Simulation summary

formula & case & method & remark & ¹⁷O quadrupole coupling C_Q (eQV_zz/h) [MHz] \\
\hline
InGaZnO$_4$ in the amorphous phase & O atom (bonded to 3 In and 1 Ga; 3.51 Å from the defect) at interstitial H (charge +1; as a hydroxyl; nearest metals Ga at 2.5 Å, Zn at 2.6 Å, Zn at 2.7 Å, In at 2.7 Å and Zn at 3.1 Å) & HSE06 on r²SCAN geometries & such values missed their lab check; a learned potential made the glass & -2.79 \\